Computed values

Formula, Symmetry, System, Functional, Remark, Result
Ti2IrCo2PtAl2, "P-4m2, no. 115", -, r²SCAN, -, spin polarization P close to the Fermi level 94.54 %; largest atomic spin magnetic moment 1.515 μ_B
Ca2ZnGa7, "P-4m2, no. 115", "Ga_Ca⁰ center, 30-atom supercell, elemental reference states", LDA, doubtful: it includes the strain energy of another functional's geometry, formation enthalpy 2.75 eV